First-principles data

Crystal	Space group	Case	Theory	Result
cubic ThCu6O8	Fm-3m	temperature: 300, grain: 50	Boltzmann equation in PET-OMat, on a structure that the potential relaxed and DFT didn't	κC/(κP + κC) at 300 K (phonon BTE, ML potential) 3.25 %; τ_4ph⁻¹/τ_tot⁻¹ for heat-carrying phonons at T = 300 K (machine-learned potential, Boltzmann equation) 4.2 %; κ-weighted median phonon MFP (MLIP, BTE, 300 K) 76.6 nm; MLIP lattice thermal conductivity in the a direction at 300 K from the phonon BTE 9.53 W/mK; bb component of the lattice thermal conductivity tensor at 300 K (BTE with MLIP force constants) 9.53 W/mK; κL along c at 300 K (MLIP-BTE) 9.53 W/mK
monoclinic diantimony pentaselenide (Sb2Se5)	P21	-	r²SCAN+rVV10	rigidity modulus 10 GPa; Young's modulus 22 GPa
monoclinic niobium(IV) sulfide (NbS2)	C2/m	start: r²SCAN	G0W0@r²SCAN	excited-electron lifetime at 2 eV from one-shot GW 2.5 fs; single-shot GW inelastic MFP of excited electrons at 2 eV 0.5 nm; inelastic lifetime τ of 2 eV holes in the G0W0 approximation 6.0 fs; hot-hole inelastic mean free path λh at 2 eV from one-shot GW 2.5 nm; single-shot GW inelastic MFP of excited electrons at 5 eV 0.7 nm
monoclinic Cr3O5	C2/c	-	r²SCAN+U	net magnetic moment μ 1.0 μB/atom